Calculated properties

When the (110) surface of B2 CoFe (Pm-3m) (5.9 Å film) is calculated with DFT-PBEsol, the net spin moment is 2.25 μB per atom.
When the (100) surface of ThCo2As2 (P4/nmm) (6.2 Å film) is calculated with DFT (r2SCAN), the net spin moment is 0.29 μB per atom.
We ran DFT (r2SCAN) on YMn6Sn2Si2Ge2 (#191) and found that its net spin moment is 1.02 μB per atom.
We ran DFT-PBE on the (110) facet of L21 Ru2FeSi (4.2 Å film) and found that its net spin moment is 0.88 μB per atom.
When a (0001) surface slab of Ru2Ir (about 13 Å thick ({111} on the underlying cubic axes), with Co for the outermost Ru) is calculated with PW91, the net spin moment is 0.60 μB per atom.
We ran DFT (r2SCAN) on L12 Pd3Fe (Pm-3m) and found that its net spin moment is 1.10 μB per atom. Experimentally, it has a saturation moment per atom of 1.09 μB (Cu3Au type, 0 K, ordered state).
When the (001) facet of Fe3Ni2 (#71) (6.7 Å film) is calculated with DFT-PBE, the net spin moment is 1.90 μB per atom.
We ran DFT (LDA) on VMn7C2 (P4/mmm) (remark: doubtful) and found that its net spin moment is 0.02 μB per atom.
We ran DFT-PBE on the (110) facet of MnNiAl2 (#123) (5.9 Å film) and found that its net spin moment is 0.61 μB per atom.
When FeOCl (#59) is calculated with DFT (LDA) (remark: not the ground state), the net spin moment is 1.22 μB per atom.
When the (101) surface of Gd2O2Se (I4/mmm) (7.3 Å film) is calculated with DFT-PBEsol, the net spin moment is 2.80 μB per atom.
When a (110) film of MnSb4 (about 8 Å thick) is calculated with LDA (VWN), the net spin moment is 0.65 μB per atom.
When Ca2VTaO6 (#123) is calculated with DFT-PBEsol, the net spin moment is 0.18 μB per atom.
We ran PW91 on MnCoP (Pnma) and found that its net spin moment is 0.94 μB per atom. In the lab, it shows a saturation moment per atom of 1 μB (approximate).
We ran DFT (r2SCAN) on the (100) facet of CaMnBi2 (#129) (9.0 Å film) (remark: not the ground state) and found that its net spin moment is 0.95 μB per atom.
We ran DFT (r2SCAN) on the (110) facet of CrTaO4 (#109) (7.0 Å film) and found that its net spin moment is 0.50 μB per atom.